Within DFT (r2SCAN), CuO5Pb4 [No. 89] is found to have a cell volume per atom of 20 Å^3/atom.